First-principles data

CdHg2Zn2Se5 [Imm2], (010)-oriented surface, film 6.3 angstroms in thickness
functional: GGA-PBEsol
electron affinity: 4.34 eV

HfPt4S4Se6 [Cm], two-dimensional crystal, 1 ML
functional: HSE06+D3(BJ)
electron affinity: 4.48 eV

In2GaAs3 [Cmc2_1], (100)-oriented surface, film 8.2 angstroms in thickness
functional: rev-vdW-DF2
electron affinity: 3.95 eV

CaBi2S4 [R-3m], two-dimensional crystal, 1 ML
functional: HSE06+D3
electron affinity: 4.67 eV

BiRhBr6 [C2], sheet, 1 layer
functional: r²SCAN+rVV10
electron affinity: 4.78 eV

CaO2 [Pna21], (010) surface, 3.6 Å film
functional: SCAN
electron affinity: 2.03 eV

Cs2PbCl6 [P-3m1], (10-10) surface, 18.9 Å film
functional: LDA
electron affinity: 5.00 eV

BaZnSe2 [P4_2/m], (101)-oriented surface, film 12.8 angstroms in thickness
functional: GGA-PBEsol
electron affinity: 3.25 eV

Ga2AlSb3 [P6_3mc], (10-10)-oriented surface, film 11.2 angstroms in thickness
functional: HISS+SOC
electron affinity: 3.91 eV

Ag2CdP2S6 [C2/c], two-dimensional crystal, layer count 2
functional: HLE17
electron affinity: 5.01 eV

Ga3NPSb [Cm], (010)-oriented surface, film 7.5 angstroms in thickness
functional: r²SCAN
electron affinity: 3.67 eV

InGa4P5 [R3m], (11-20)-oriented surface, film 3.9 angstroms in thickness
functional: GGA-PBEsol
electron affinity: 3.79 eV

K2IrCl2Br4 [C2/m], (001)-oriented surface, film 11.7 angstroms in thickness
functional: MGGAC
electron affinity: 6.25 eV

Ga2BAs2Sb [Imm2], (100)-oriented surface, film 5.8 angstroms in thickness
functional: GGA-PBEsol
electron affinity: 4.96 eV

Mo2S2SeTe [Pm], two-dimensional crystal, layer count 3
functional: HSE06+D3(BJ)
remark: doubtful
electron affinity: 3.62 eV

Ag2GeTe3 [Cmc2_1], (010)-oriented surface, film 11.4 angstroms in thickness
functional: SCAN+rVV10
electron affinity: 4.59 eV

tetragonal zircon BiVO4 [I4_1/amd], (100)-oriented surface, film 7.3 angstroms in thickness
functional: HISS+SOC
electron affinity: 4.05 eV

RbCaSb [P4/nmm], (100)-oriented surface, film 8.0 angstroms in thickness
functional: LDA
electron affinity: 2.40 eV

Cd2SeTe [Cm], (010)-oriented surface, film 8.9 angstroms in thickness
functional: GGA-PBEsol
electron affinity: 4.05 eV

CuGeSiP3 [Cm], (010) surface, 3.7 Å film
functional: GGA-PBEsol
electron affinity: 4.48 eV

Sb3AsS6, neutral arsenic on the antimony site (3-fold site) in a sheet, cell size N_atoms = 40
functional: HISS
remark: doubtful
electron affinity: 4.32 eV

Cs2SrZn2Se4 [C2/m], (010) surface, 4.2 Å film
functional: GGA-PBEsol
electron affinity: 2.43 eV

TlGaO2 [Ima2], (010) surface, 12.0 Å film
functional: HSE06
electron affinity: 2.23 eV

Si [C2/m], (010)-oriented surface, 7.7 Å film with H-terminated surfaces
functional: LDA
electron affinity: 3.33 eV